the aqueous half-reaction [Co(C5H7O2)(H2O)4]²⁺ + e⁻ ⇌ [Co(C5H7O2)(H2O)4]⁺, ligand, in any protonation state: acetylacetonate by ωB97M-V/SMD//B3LYP-D4 with no outer waters and a literature proton hydration energy (remark: this method missed its lab check; the method's mean absolute error on like measurements is 0.49 V; a ligand is largely a radical, so the oxidation state is only formal) → standard electrode potential relative to the standard hydrogen electrode (SHE) 1.63 V
o-HfO₂ in Pca2₁, #29, palladium diffusing interstitially, path: the lowest for long-range travel along one line, charge +2 by GGA-PBEsol (remark: a rival form or path lies close; not checked against measurements) → activation volume for migration (positive when the barrier increases with pressure) 5.8 Å3, rate of change of the diffusion barrier with equibiaxial tensile strain in the (001) plane -53 meV/%, strain derivative of the migration barrier for uniaxial stress along [100] (tensile strain positive) -27 meV/%
the aqueous cleavage of the Si-Si bond of Si(OH)3-SiH2OH (a cluster model of silicon) by water, 3 further explicit waters, in pure water, associative path by DLPNO-CCSD(T)/CBS//B3LYP-D4 plus ωB97M-V/SMD solvation (remark: this method missed its lab check; in ωB97M-V/SMD it lies below a neighboring minimum, so is no barrier from that side) → Gibbs activation energy ΔG‡ of TS1 measured from the separate reactants (2 H transfers with formation of the Si-O bond, 25 °C) 97.0 kJ/mol, Gibbs free energy of the second transition state (H transfer) relative to the separated reactants at 25 °C 94.4 kJ/mol
interstitial H in non-crystalline In-Ga oxide of metal ratio In:Ga = 1:5, 180-atom supercell, sample 8 by DD-PBE0 + transition-state theory with r²SCAN prefactors (remark: a learned potential made the glass; the activation energy is too high, to judge by measurements) → defect diffusivity at 100 °C in charge state +1, as log10(D in cm²/s) -18.0, defect diffusivity at 200 °C in charge state +1, as log10(D in cm²/s) -14.3, defect diffusivity at 300 °C in charge state +1, as log10(D in cm²/s) -11.9, defect diffusivity at 400 °C in charge state +1, as log10(D in cm²/s) -10.2